Calculated properties

Task: estimate the DFT (PBEsol) result for an ordered alloy with Cd on 1 of 8 Ga sites in GaAs in F-43m (neutral Ga7CdAs8 cell of symmetry F-43m).
Answer: mean lattice constant a (of the host's cell) 5.705 Å

Task: estimate the r2SCAN meta-GGA result for an ordered alloy formed by replacing 1 out of every 6 Ga atoms with In in gallium nitride (GaN) in P6$_{3}$mc (hexagonal wurtzite, P31m-symmetric Ga$_{5}$InN$_{6}$ simulation cell with no net charge).
Answer: mean lattice constant a (of the host's cell) 3.248 Å, mean lattice constant c (of the host's cell) 5.271 Å and volume change per In atom (from the pure host) 7.4 Å³

Q: What does DFT (PBEsol) give for an ordered alloy formed by replacing 1 out of every 16 Si atoms with Mg in silicon (Si) in Fd$\bar{3}$m (charge-neutral Si$_{15}$Mg cell with F$\bar{4}$3m symmetry)?
A: The mean lattice constant a (of the host's cell) is 5.495 Å.

Q: What does RPBE give for an ordered alloy with Ge on 1 of 8 Al sites in AlN in P63mc (wurtzite structure, neutral Al7GeN8 cell of symmetry P3m1)?
A: The mean lattice constant a (of the host's cell) is 3.175 Å and the mean lattice constant c (of the host's cell) is 5.139 Å.